## diamond-cubic Ge [Fd-3m], substitutional Fe atom, at the measured lattice, charge -2, spin 2, about D2d symmetry, nucleus: Ge with 4 Ge at 2.45 Å, 7.99 Å from the atom with the most spin, mean of 8 alike
HSE06 results
Voronoi spin population of the atom: 0.005 electrons
atomic s spin population ρ_s (PAW sphere): 0.001 electrons
integrated p spin density inside the atomic PAW sphere: 0.002 electrons

## Si-I, Sb–Te complex (Sb_Si–Te_Si), charge 0, spin 1/2, about C3v symmetry, nucleus: Si with 4 Si at 2.35 to 2.36 Å, 3.87 Å from the atom with the most spin, mean of 3 alike
PBEsol on HSE06 geometries results
remark: the cell is far too small for this state
Voronoi spin population of the atom: 0.011 electrons

## 4H-SiC [P63mc], P-on-Si substitution paired with a vanadium-on-Si substitution, 4H polytype, charge 0, spin 1, on the quasi-cubic site of Si and the quasi-cubic site of Si, about C1 symmetry, nucleus: P with 4 C at 1.76 to 1.83 Å, part of the defect, 3.11 Å from the atom with the most spin
DD-PBE0 on HSE06 geometries results
Voronoi spin population of the atom: 0.013 electrons

## rutile (TiO2), Rh-on-Ti substitution, charge +2, spin 3/2, about C2 symmetry, nucleus: Rh with 6 O at 1.82 to 1.97 Å, part of the defect and with the most spin
HSE06 results
remark: the ground state is unsure
Voronoi spin population of the atom: 1.306 electrons
atomic s spin population ρ_s (PAW sphere): 0.003 electrons
integrated p spin density inside the atomic PAW sphere: -0.003 electrons
N_d↑ − N_d↓ in the atom's PAW sphere: 1.301 electrons

## HfO2 [Pca21], Lu on Hf's site, charge 0, spin 1/2, about C1 symmetry, nucleus: Hf with 7 O at 2.03 to 2.21 Å, 2.18 Å from the atom with the most spin
DD-PBE0 on HSE06 geometries results
remark: a lower, rearranged state exists; the defect's images may have set the spin's place; the electron may be partly the host's own
Voronoi spin population of the atom: -0.018 electrons

## hexagonal La2O3 [P-3m1], vanadium-on-La substitution, charge +1, spin 1/2, about Cs symmetry, nucleus: La with 7 O at 2.32 to 2.73 Å, 3.39 Å from the atom with the most spin
DD-PBE0 on HSE06 geometries results
Voronoi spin population of the atom: 0.003 electrons

## HfZrO4 [Pc], W on Hf's site next to interstitial H, polar orthorhombic phase, Hf and Zr in alternate (001) planes, charge -2, spin 1/2, about C1 symmetry, nucleus: Hf with 7 O at 2.03 to 2.31 Å, 3.83 Å from the atom with the most spin
PBEsol on HSE06 geometries results
Voronoi spin population of the atom: 0.001 electrons

## sapphire (Al2O3), C–Ca complex (C_Al–Ca_Al), charge -1, spin 1/2, about C1 symmetry, nucleus: Al with 6 O at 1.83 to 1.97 Å, 2.7 Å from the atom with the most spin
r2SCAN on HSE06 geometries results
Voronoi spin population of the atom: 0.010 electrons